* Mg2RhGa (P63/mmc): DFT-r2SCAN mean Bader basin volume (Mg) 6.8 Å³, mean Bader basin volume (Rh) 35.4 Å³, mean Bader basin volume (Ga) 20.9 Å³
* Ba2O6ScW (No. 12): r2SCAN+U mean Bader basin volume (Ba) 22.8 Å³, mean Bader basin volume (Sc) 8.3 Å³, mean Bader basin volume (W) 9.3 Å³, mean Bader basin volume (O) 13.7 Å³
* Cu8InMg3 (No. 160): DFT-r2SCAN mean Bader basin volume (Mg) 6.1 Å³, mean Bader basin volume (Cu) 16.4 Å³, mean Bader basin volume (In) 20.4 Å³
* Br6LiNaPb2 (No. 146): r2SCAN+rVV10 mean Bader basin volume (Na) 9.2 Å³, mean Bader basin volume (Li) 4.0 Å³, mean Bader basin volume (Pb) 26.2 Å³, mean Bader basin volume (Br) 39.6 Å³
* BiCoO6Sb (No. 102): r2SCAN+U mean Bader basin volume (Bi) 12.7 Å³, mean Bader basin volume (Co) 9.0 Å³, mean Bader basin volume (Sb) 9.2 Å³, mean Bader basin volume (O) 12.9 Å³
* CsF3Fe (No. 15): r2SCAN+U mean Bader basin volume (Cs) 30.2 Å³, mean Bader basin volume (Fe) 9.8 Å³, mean Bader basin volume (F) 13.9 Å³
* Bi6O12Sn (No. 148): DFT-r2SCAN mean Bader basin volume (Bi) 17.6 Å³, mean Bader basin volume (Sn) 10.2 Å³, mean Bader basin volume (O) 14.3 Å³
* Ag4Mg5Pt (No. 123): DFT-r2SCAN mean Bader basin volume (Mg) 6.0 Å³, mean Bader basin volume (Pt) 29.3 Å³, mean Bader basin volume (Ag) 29.0 Å³
* AgAuY (No. 107): DFT-r2SCAN mean Bader basin volume (Y) 14.8 Å³, mean Bader basin volume (Ag) 22.1 Å³, mean Bader basin volume (Au) 26.1 Å³
* Ce2PPt8 (No. 38): DFT-r2SCAN mean Bader basin volume (Ce) 19.1 Å³, mean Bader basin volume (Pt) 18.9 Å³, mean Bader basin volume (P) 12.8 Å³
* C14H19NO5S (No. 4): r2SCAN+rVV10 mean Bader basin volume (C) 9.3 Å³, mean Bader basin volume (H) 6.6 Å³, mean Bader basin volume (O) 16.3 Å³, mean Bader basin volume (N) 13.4 Å³, mean Bader basin volume (S) 4.3 Å³
* alluaudite-type As3Co3H2NaO12: r2SCAN+U mean Bader basin volume (Na) 8.6 Å³, mean Bader basin volume (Co) 9.5 Å³, mean Bader basin volume (H) 1.2 Å³, mean Bader basin volume (As) 7.5 Å³, mean Bader basin volume (O) 14.2 Å³
* Ag2AuF3 (No. 12): DFT-r2SCAN mean Bader basin volume (Ag) 15.8 Å³, mean Bader basin volume (Au) 22.2 Å³, mean Bader basin volume (F) 12.7 Å³
* CeSeSI2 (C2/m): r2SCAN+rVV10 mean Bader basin volume (Ce) 19.3 Å³, mean Bader basin volume (Se) 33.2 Å³, mean Bader basin volume (S) 28.6 Å³, mean Bader basin volume (I) 46.3 Å³
* GdZn3 (No. 63): DFT-r2SCAN mean Bader basin volume (Gd) 18.5 Å³, mean Bader basin volume (Zn) 18.2 Å³
* CoCuH6Na2 (No. 164): DFT-r2SCAN mean Bader basin volume (Na) 9.7 Å³, mean Bader basin volume (Co) 11.1 Å³, mean Bader basin volume (Cu) 16.8 Å³, mean Bader basin volume (H) 8.9 Å³